clean copper (111) surface, reaction HfCl4 → HfCl3* + Cl* at a full inhibitor layer of isopropanol (bound by iPrOH → C3H7O* + ½ H2; 3.4 per nm²), less one molecule per cell,, slab cell with a surface area of 1.48 nm² by r2SCAN+rVV10 -> Bader charge of the reacting Cu atom at the transition state 0.08 e, Bader charge of the reacting Hf atom at the transition state 2.17 e, Bader charge of the reacting Cl atom at the transition state -0.59 e